Simulation summary

Ag₄SbTe₄ in No. 12 by r2SCAN+rVV10 -> average volume per atom 27.2 Å3/atom
Ti₅CoGa₄ in No. 123 by r2SCAN -> average volume per atom 15.0 Å3/atom